HfZr2TiN4 [P4mm], (110) surface, 11.2 Å film by MS-PBEl -> electron work function 2.1 eV